Computed values

## Zn<sub>3</sub>Ag<sub>9</sub>La [P-1], substitutional magnesium on the silver site (Mg<sub>Ag</sub>) (10-fold site), 1 in 18
DFT-LDA results
density of states within about 0.4 eV of the Fermi energy: 0.407 states/eV per atom

## thortveitite-type In<sub>2</sub>Si<sub>2</sub>O<sub>7</sub>, substitutional yttrium on the indium site (Y<sub>In</sub>), 1 in 8
SG4 results
theoretical widest DOS gap near the Fermi level E<sub>F</sub>: 3.110 eV
theoretical gap between the highest occupied and lowest unoccupied levels: 3.110 eV